Simulation summary

* amorphous InGaZnO4 (cooled at 270 K/ps), O atom (bonded to 1 In, 1 Ga and 1 Zn; 3.89 Å from the defect) at interstitial H (charge -1; as H on metal; nearest metals Zn at 1.7 Å, In at 1.8 Å, Zn at 2.9 Å, Ga at 3.2 Å and In at 3.4 Å): r²SCAN (remark: such values missed their lab check; a learned potential made the glass; usually not the lowest form at this charge; includes a lasting rearrangement of the glass; the sign means little, as η is near 1) ¹⁷O quadrupolar coupling constant C_Q 4.97 MHz, asymmetry ηQ of the quadrupole coupling tensor 1